Computed values

* gas-phase dissociation EtCOOH → CH2C(O)OH + CH3, parent molecule: propionic acid: B2GP-PLYP-D3(BJ)//ωB97X-D3(BJ) (remark: not checked against measurements) BDE(0 K) 3.59 eV
* RuO4 adsorbed on amorphous SiO2 (F: 4.1 nm⁻²), not dissociated, surface concentration 0.69E14 cm-2: r2SCAN+rVV10 (remark: one small patch, and a learned potential made the glass; the surface is metastable, as it has a lower form) Bader net charge on the adsorbed molecule or its fragments -0.01 e, adsorption-induced vacuum level shift -0.03 eV
* gas-phase reaction BiH2Me → BiH + CH4: transition-state theory on r2SCAN-D4//PBE0-D3(BJ) (remark: not checked against measurements; the products need a change of spin) log10 of the HPL rate constant k∞ in s⁻¹ at 200 °C -2.7, log10 of the HPL rate constant k∞ in s⁻¹ at 300 °C 0.1, log10 of the HPL rate constant k∞ in s⁻¹ at 400 °C 2.1
* the gas-phase dissociative ionization e⁻ + SbHF2 → SbHF + F⁺ + 2 e⁻: B2GP-PLYP-D3(BJ)//ωB97X-D3(BJ) (remark: not checked against measurements) reaction threshold energy from thermochemistry at 0 K 21.98 eV
* cubic Y2O3, Na interstitial defect (Na_i), lowest-energy state along the hop path: DFT (PBEsol) (remark: a rival form or path lies close; not checked against measurements) one third of the trace of the isotropic elastic dipole tensor, Tr(P)/3, in the +1 charge state with the Fermi energy at the valence-band edge (positive if the defect expands the lattice) 6.5 eV
* hexagonal BN, H–C complex (H_i–C_B), at the measured lattice, charge 0, C3v symmetry, atom: the defect's H, with 1 C as neighbours: r2SCAN meta-GGA on-site force constant along the stiffest axis (all other atoms fixed) 33.3 eV/Å², on-site force constant along the intermediate principal axis (all other atoms fixed) 6.72 eV/Å², minimum principal value of the onsite force-constant tensor Φii (all other atoms clamped) 6.69 eV/Å², harmonic ZPE(H) − ZPE(D) 100 meV
* ZrO2 (Pca2_1), H substitutional on O (H_O), at the 4a Wyckoff position with 3 Zr + 1 O neighbours, average distance 2.23 Å: HSE06 hybrid DFT (remark: the carriers may be the host's own; a further charge may be stable; this method missed its lab check) highest thermodynamically stable charge state 1 e, lower end of the stable charge-state range -1 e
* interstitial H near the interface of monoclinic HfO2(001) on amorphous SiO2, 6.3 Å into the amorphous SiO2 from interface 1, bonded to 1 O at charge +1, bonded to 1 Si at charge -1: r2SCAN meta-GGA (remark: one site in one model; shallow levels aren't counted; its depth differs with its charge) favored charge state at EF = EV of monoclinic HfO2 1 e, q_stable (EF at CBM of m-HfO2) -1 e
* SiC (F-43m), PKA on the C sublattice, 4-fold coordinated by Si, 184 atoms in the cell, 0 K, knock-on direction ≈3° from [110] and 33° from an outward bond vector, C atom 3.1 Å ahead and 0.2 Å off that line: r2SCAN molecular dynamics maximum displacement of the primary knock-on atom after a recoil of 11.9 eV 1.25 Å, maximum displacement of the primary knock-on atom after a recoil of 14.3 eV 1.45 Å, maximum displacement of the primary knock-on atom after a recoil of 17.2 eV 1.72 Å, maximum displacement of the primary knock-on atom after a recoil of 20.6 eV 2.74 Å, maximum displacement of the primary knock-on atom after a recoil of 22.6 eV 3.82 Å, maximum displacement of the primary knock-on atom after a recoil of 24.8 eV 4.12 Å
* clean (110) surface of tungsten, tetrakis(tert-butoxo)hafnium adsorbed on a full inhibitor layer of acetylacetone (enol) (bound by Hacac → C5H7O2* + ½ H2; 2.7 per nm²), 1.48 nm² of surface per supercell: transition-state theory on optB88-vdW//r2SCAN+rVV10 (remark: not checked against measurements; with estimated vibrations) log10 of the first-order rate constant for molecular desorption in s⁻¹ at 150 °C 8.7, log10 of the first-order rate constant for molecular desorption in s⁻¹ at 250 °C 11.0, log10 of the first-order rate constant for molecular desorption in s⁻¹ at 350 °C 12.6
* gaseous Te(tBu)2, name: bis(tert-butyl)tellurium: binary-encounter-Bethe (BEB) theory on Hartree-Fock orbitals with an ωB97M-V threshold (remark: not checked against measurements) electron-impact ionisation rate coefficient for Maxwellian electrons at kT = 2 eV 1.5e-15 m³/s, electron-impact ionisation rate coefficient for Maxwellian electrons at kT = 3 eV 8.5e-15 m³/s, electron-impact ionisation rate coefficient for Maxwellian electrons at kT = 5 eV 4.4e-14 m³/s, electron-impact ionisation rate coefficient for Maxwellian electrons at kT = 10 eV 2e-13 m³/s
* NiSi (Pnma), MnP-type, b < a < c, uniaxial compression along [010], all other stress components relaxed: r2SCAN meta-GGA lateral strain normal to both the load axis and [100] at 0.8% axial compression 0.4 %, lateral strain normal to both the load axis and [100] at 2% axial compression 0.9 %, lateral strain normal to both the load axis and [100] at 3% axial compression 1.4 %, lateral strain normal to both the load axis and [100] at 4% axial compression 1.8 %, lateral strain normal to both the load axis and [100] at 4.5% axial compression 2.0 %, lateral strain normal to both the load axis and [100] at 5% axial compression 2.2 %